Simulation summary

triclinic Ti8O13 (#2); r2SCAN+U+rVV10; average sound velocity v_m 4.55 km/s; maximum speed of sound in any direction 8.75 km/s; lowest elastic wave velocity along any direction 3.47 km/s; characteristic acoustic impedance of the polycrystalline material 34.6 MRayl; minimum lattice thermal conductivity at room temperature (Cahill model) 1.38 W/mK
trigonal Mg2Al2Se4S (#164), (0001) facet; r2SCAN+rVV10; surface energy per unit area 0.1 J/m2
sulvanite Cu3NbTe4 (#215); perturbation theory (r2SCAN); ε_∞ (AMSET input) 9.0
trigonal RbInW2O8 (#164); DFT-r2SCAN; electronic part of the relative permittivity at the r²SCAN level 2.75
tetragonal TaNb2Au (#131); DFT-r2SCAN; density 13.19 g/cm^3; formation energy with respect to competing phases 25 meV/atom; cohesive energy E_c 6.17 eV atom⁻¹; N(E_F) 1.40 per eV per atom
orthorhombic NbCoSi (#62); DFT-r2SCAN; 300 K resistivity of 8-nm-wide square nanowires from r2SCAN, corrected for spin-orbit interaction where applicable 78.5 μΩ-cm; Drude relaxation time at room temperature (r2SCAN, with any spin-orbit correction) 38.8 fs; r2SCAN Ziman electron-phonon resistivity at 77 K, SOC-corrected where applicable 4.44 μΩ-cm; bare plasma frequency from the r2SCAN functional, after any correction for spin-orbit effects 1.63 eV; temperature coefficient of the phonon-limited resistivity at room temperature (r2SCAN, with any spin-orbit correction) 0.402 % per K; maximum-to-minimum directional resistivity ratio 1.99
cubic Nb9Mo7 (#221); DFT-r2SCAN; enthalpy of formation -0.1 eV atom⁻¹
hexagonal Mo2Co3Si (#194); r2SCAN+rVV10; density 9.35 g/cm^3; formation energy with respect to competing phases 27 meV/atom; cohesive energy E_c 5.50 eV atom⁻¹; N(E_F) 1.02 per eV per atom